Compound & Case & Method & Remark & Result \\
\hline
bare θ-TaN(0001), ending in Ta & surface Ta atom (bonded to H and 3 N, and to C of the adsorbate; level with the adsorbate-free surface's top heavy atom) beside reacted SiMe3(NMe2) (split into C4H12NSi (on Ta), CH2 (on Ta) and H (on Ta)), coverage 1.12 × 10¹⁴ cm⁻² & PBEsol ΔSCF on r2SCAN+rVV10 geometries & its lab check passed, but had no case like this; the surface is metastable, as it has a lower form; its calibration, in a metal, may not carry over; other products may be lower & Ta 4f7/2 core-level binding energy relative to E_F (calibrated against one experimental peak) 22.73 eV \\
a-Ta2O5 with OH coverage of 4.7 nm⁻² & Ta atom (in C8H19N2Ta; bonded to 2 N, and to 2 O of the surface) of the adsorbed product of the step O-H* + O-Ta(NtBu)(NEt2)2* → (O)2Ta(NtBu)(NEt2)* + HNEt2 (earlier: Ta(NtBu)(NEt2)3 binds at O-H and loses NEt2 as HNEt2), coverage 0.79 × 10¹⁴ cm⁻² & r2SCAN ΔSCF on r2SCAN+rVV10 geometries & its lab check passed, but had no case like this; one small patch, and a learned potential made the glass; the surface is metastable, as it has a lower form; its calibration, in a metal, may not carry over; the product may have lower forms; less sure for a transition metal in a compound & Ta 4f7/2 BE (vs. E_vac of the adsorbate-free surface, one-point calibration to experiment) 28.97 eV \\
clean Ta(110) & surface Ta atom (bonded to 10 Ta, and to B of the adsorbate; level with the adsorbate-free surface's top heavy atom; Ta-Ta 2.80 to 3.33 Å, Ta-adsorbate B 2.72 Å) beside reacted BCl3 (split into BCl (on Ta) and 2 × Cl (on Ta)), coverage 0.81 × 10¹⁴ cm⁻² & PBEsol ΔSCF on r2SCAN+rVV10 geometries & its lab check passed, but had no case like this; other products may be lower & Ta 4f7/2 core-level binding energy relative to E_F (calibrated against one experimental peak) 22.00 eV; Ta 4f7/2 BE shift from the substrate signal 0.44 eV \\